{"compound": "β-Si3N4(0001) with 6.0 NH2 and 6.0 NH per nm²", "system": "etch step (*N)2(*NH)HfF + HF(g) + H2O(g) → (*N)2HfF2···*NH2 + H2O(g) (HF adding across the Hf-N back bond (to *NH), with H2O as the proton's relay; Hf in place of the reacting Si atom; the site also has a dative bond to *NH), 1.50 nm² cell", "method": "r²SCAN+rVV10", "remark": "this method missed its lab check on barriers", "energy barrier from the adsorbed reactants to the transition state [eV]": 0.44, "ETS (relative to separated reactants) [eV]": -0.96, "Ea,rev (from adsorbed products) [eV]": 1.27, "maximum energy increase from any state to any later state along the reaction path, counting desorption [eV]": 0.50}
{"compound": "H-terminated Si0.5Ge0.5(100)-(2×1) (one H per dimer atom)", "system": "reaction Si-H* + SiH4 → Si-SiH3* + H2, slab cell with a surface area of 1.22 nm²", "method": "rev-vdW-DF2//r²SCAN+rVV10", "remark": "r2SCAN+rVV10 missed its lab check on barriers; one random arrangement of the alloy; other bonds change too", "Ea from the adsorbed state [eV]": 2.07, "apparent activation energy relative to the separated reactants [eV]": 1.86}
{"compound": "(110)-oriented silicon in which every top surface atom carries one H atom", "system": "etch step (*Si)(*SiH)2Si(OH) + H2O(g) + H2O(g) → (*SiH)2Si(OH)2 + *SiH + H2O(g) (H2O breaking the Si-Si back bond, with a second H2O as the proton's relay), 1.25 nm² slab model", "method": "r²SCAN+rVV10", "remark": "this method missed its lab check on barriers; a higher saddle may lie on the way", "energy barrier from the adsorbed reactants to the transition state [eV]": 1.72, "ETS (relative to separated reactants) [eV]": 0.86, "Ea,rev (from adsorbed products) [eV]": 1.87}
{"compound": "amorphous SiO2 with 1.4 free OH per nm²", "system": "etch step (*O)3SiF + H2O(g) → (*O)2SiF(OH) + *OH (H2O breaking the Si-O back bond), at the Si that starts bonded to F at 1.58, O at 1.62, O at 1.64 and O at 1.66 Å, whose 1.66 Å bond breaks, 1.45 nm² cell", "method": "rev-vdW-DF2//r²SCAN+rVV10", "remark": "r2SCAN+rVV10 missed its lab check on barriers; a higher saddle may lie on the way; one patch of a glass that a learned potential made; one site of one small amorphous model; the surface is metastable, as it has a lower form", "energy barrier from the adsorbed reactants to the transition state [eV]": 0.72, "ETS (relative to separated reactants) [eV]": 0.03, "reverse activation barrier [eV]": 1.49}